Formula	Space group	System	Functional	Result
Cs2HgPdF6	Fm-3m	transition: Néel	r2SCAN linear response	Néel temperature in the mean-field approximation (linear response) 117 K; Curie-Weiss temperature from linear response -265 K
K2CoPtF6	P4/m	-	r2SCAN linear response, mean field	Néel temperature in the mean-field approximation (linear response) 615 K
KMnHO	Cc	transition: Néel	r2SCAN linear response, mean field	Néel temperature in the mean-field approximation (linear response) 667 K
K5Co2Fe3O10	I-42d	transition: Néel	r2SCAN+U linear response	Néel temperature in the mean-field approximation (linear response) 1120 K; Curie-Weiss temperature from linear response -1024 K; magnon band width W_mag (linear-response method) 154 meV; magnon velocity from linear response 39.5 km/s
Ca3AgRuO6	R-3c	transition: Néel	r2SCAN linear response	Néel temperature in the mean-field approximation (linear response) 81 K; Curie-Weiss temperature from linear response -79 K; magnon band width W_mag (linear-response method) 14 meV; magnon velocity from linear response 7.7 km/s
LaCuO3	R-3c	-	r2SCAN linear response, mean field	Néel temperature in the mean-field approximation (linear response) 930 K
super-tetragonal BiFeO3	-	-	r2SCAN linear response, mean field	Néel temperature in the mean-field approximation (linear response) 674 K
LaBi3Fe4O12	Pm	transition: Néel	r2SCAN linear response	Néel temperature in the mean-field approximation (linear response) 836 K; Curie-Weiss temperature from linear response -794 K; magnon band width W_mag (linear-response method) 96 meV; magnon velocity from linear response 33.3 km/s